Simulation summary

* TaTiSb in P4/nmm, no. 129: r2SCAN electronic DOS in a window of about ±0.2 eV centered on the Fermi energy 0.656 states/eV per atom, direction-averaged Drude plasma frequency 4.255 eV, bare in-plane plasma frequency ω<sub>p</sub>,ab 4.811 eV, intraband plasma energy for polarisation parallel to the c axis 2.830 eV, ρ<sub>0λ</sub> averaged over transport directions 12.61 10⁻¹⁶ Ω m², in-plane ρ<sub>0</sub> × λ (⊥ c) 9.947 10⁻¹⁶ Ω m²
* ScZrRuCu in F-43m, no. 216, in the ScZrRuIr lattice: mBEEF electronic DOS in a window of about ±0.2 eV centered on the Fermi energy 0.569 states/eV per atom
* Y<sub>2</sub>Ir<sub>2</sub>Cu in Immm, no. 71, uniaxially strained by -3% along [010]: HSE06 electronic DOS in a window of about ±0.2 eV centered on the Fermi energy 0.458 states/eV per atom, energy relative to the unstrained structure 6.189 meV/atom, uniaxial stress σ (positive in tension) -3.235 GPa
* ReFeNi in P3m1, no. 156: r2SCAN (remark: not the ground state) electronic DOS in a window of about ±0.2 eV centered on the Fermi energy 0.911 states/eV per atom, average band velocity magnitude at E<sub>F</sub> 3.568 10⁵ m/s, spin polarization near the Fermi level -27.80 %, largest local magnetic moment (spin contribution) 3.021 μ_B